Calculated properties

Q: What does r2SCAN+rVV10 with HSE06 band edges give for a film of CaZn2As2(0001) [P-3m1] on ZrSe2(0001) [P-3m1]?
A: The valence offset (film less substrate) is 0.742 eV and the conduction offset (film less substrate) is 1.11 eV.